Calculated properties

Task: estimate the HSE06 result for the Mn_Ti defect in anatase TiO2 (I4_1/amd, #141) (charge 0, spin 3/2, about D2d symmetry, nucleus: Ti with 6 O at 1.91 to 1.99 Å, 3.02 Å from the atom with the most spin, mean of 4 alike) (remark: not checked against measurements).
Answer: e²qQ/h of ⁴⁷Ti 7.24 MHz and asymmetry parameter η 0.70

Task: estimate the r2SCAN on HSE06 geometries result for Mg on In's site next to Ti on In's site in bixbyite In2O3 (Ia-3) (charge +1, spin 1/2, on the In site with 6 O at a mean 2.18 Å and the In site with 6 O at a mean 2.19 Å, about C1 symmetry, nucleus: Ti with 6 O at 1.93 to 2.06 Å, part of the defect, 1.93 Å from the atom with the most spin) (remark: not checked against measurements; a lower, rearranged state exists).
Answer: e²qQ/h of ⁴⁷Ti -16.0 MHz

Task: estimate the r2SCAN on HSE06 geometries result for the (Ti_Si–F_i) defect complex in 4H-SiC (P6_3mc, #186) (4H polytype, charge 0, spin 1/2, on the quasi-cubic site of Si, about Cs symmetry, nucleus: Ti with 1 F at 1.87 Å, 4 C at 1.99 to 2.20 Å and 3 Si at 2.53 to 2.58 Å, part of the defect and with the most spin) (remark: not checked against measurements; this charge is never the stable one).
Answer: e²qQ/h of ⁴⁷Ti -19.0 MHz

Task: estimate the PBEsol on HSE06 geometries result for the (Li_Al–Ti_Al) defect complex in AlN (charge 0, spin 1/2, about Cs symmetry, nucleus: Ti with 4 N at 1.84 to 1.93 Å, part of the defect, 4.97 Å from the atom with the most spin) (remark: not checked against measurements).
Answer: e²qQ/h of ⁴⁷Ti -12.7 MHz